DFT-PBEsol gives IrAl (CsCl prototype), Σ3 (111)[1-10] symmetric tilt grain boundary, Si on Ir site (one solute atom per 0.62 nm²) (remark: not checked against measurements) a min E_seg vs. substitutional solute in bulk IrAl (E_seg < 0: segregation favored) of -2.18 eV.
DFT-r2SCAN predicts that Al substituting for Ir at the metastable form of the coincidence interface of IrAl(110) with O-terminated α-quartz SiO2(0001) (substituting on the most compressed Ir site, one antisite atom per 1.27 nm², matched at 10:6 surface cells, rotated by 0°, SiO2 strained by 1.4% and -0.6%) (remark: not checked against measurements; an idealized interface, with no sites tried inside the SiO2; the partner has distorted; the clean interface may be only metastable; the host has moments that may be an artifact) has an E_seg relative to a substitutional site in bulk IrAl (negative if bound) of -1.93 eV.
DFT-r2SCAN gives Cl substituting for Ir at the coincidence interface of IrAl(110) with Ta-terminated WC-type TaN(0001) (substituting on the most compressed Ir site, one solute atom per 1.14 nm², matched at 9:16 surface cells, rotated by 5.9°, TaN strained by -0.4% and -4.2%) (remark: not checked against measurements; an idealized interface, with no sites tried inside the TaN) an E_seg relative to a substitutional site in bulk IrAl (negative if bound) of -0.12 eV.